Formula & Symmetry & System & Theory & Remark & E$_{f}$ [eV/atom] \\
\hline
CaC2N2S2 & C2/c & - & LDA & doubtful: it includes the strain energy of another functional's geometry & -0.5 \\
AgTaSeS$_{2}$ & Cmcm & - & r²SCAN & - & -0.7 \\
Sc$_{3}$BiSbTe & C2 & - & SOGGA & doubtful: it includes the strain energy of another functional's geometry & -1.0 \\
Ga$_{3}$Al$_{4}$N$_{7}$ & R$\bar{3}$m & - & r2SCAN+D3(BJ)-ATM & - & -0.9 \\
Cu$_{2}$InSn & Pmmn & - & r²SCAN & - & 0.0 \\
La$_{2}$Ir$_{2}$RuNi & C2/m & - & vdW-DF-C09 & doubtful: it includes the strain energy of another functional's geometry & -0.5 \\
Ca$_{2}$Pd$_{6}$Sn & P$\bar{3}$m1 & - & PET-MAD-S 1.6 (machine-learned potential) & - & -0.6 \\
kermesite (Sb$_{2}$OS$_{2}$) & P$\bar{1}$ & - & rev-vdW-DF2 & - & -0.8 \\
BaCa$_{2}$Ag$_{3}$O$_{6}$ & C2/m & - & HSE06 & - & -1.3 \\
ZrTi$_{2}$Pt$_{3}$Si$_{3}$ & P3m1 & - & TM & doubtful: it includes the strain energy of another functional's geometry & -0.9 \\
Nb$_{5}$V$_{2}$CN$_{6}$ & P3m1 & - & HSE06 & doubtful: it includes the strain energy of another functional's geometry & -1.1 \\
CuGa3AsPTe2 & I212121 & - & HSE06 & - & -0.4 \\
VCl$_{3}$ & P$\bar{3}$1m & two-dimensional crystal, 1-layer & r2SCAN+D3(BJ) & - & -1.6 \\
Np$_{2}$O$_{2}$IBr & Imma & - & rev-vdW-DF2 & - & -2.3 \\
RuB2 & Pmmn & - & HSE06 & doubtful: it includes the strain energy of another functional's geometry & -0.4 \\
HfMoSi$_{4}$ & P4/mmm & - & LDA & doubtful: it includes the strain energy of another functional's geometry & -0.5 \\